Q: What does r2SCAN+rVV10 give for NiAs-type cobalt monoselenide?
A: The calculated E_gap is 0.00 eV.

Q: What does r2SCAN give for MgGe(BO3)2 (R-3)?
A: The calculated E_gap is 5.39 eV.

Q: What does an optimally tuned hybrid with spin-orbit coupling give for Li₇Ge₂O₆F₃ (Cmc2₁)?
A: The calculated E_gap is 8.64 eV.

Task: estimate the HSE06 result for LiGeCl3 (P213).
Answer: calculated E_gap 4.49 eV

Q: What does r2SCAN give for TlNb(CN)3 (P-3m1)?
A: The calculated E_gap is 0.20 eV.

Q: What does PBE give for Hf₅Sn₂S₁₂ (hafnium tin sulfide) (C2/m)?
A: The calculated E_gap is 1.29 eV.

Q: What does HSE06 give for NaMgSb (sodium magnesium antimonide) (P4/nmm)?
A: The calculated E_gap is 1.55 eV.

Q: What does HSE06 give for Tl2O (P-3m1)?
A: The calculated E_gap is 0.83 eV.

Task: estimate the r2SCAN+U+rVV10 result for Mo2Br3Cl3 (Amm2).
Answer: calculated E_gap 3.34 eV

Q: What does r2SCAN give for CsRbAu₂ intermetallic (Amm2)?
A: The calculated E_gap is 0.37 eV.

Q: What does r2SCAN give for SiN (Cmc21)?
A: The calculated E_gap is 1.93 eV.

Q: What does PBE give for Co₂Se₃S₁₅ (R3)?
A: The calculated E_gap is 1.23 eV.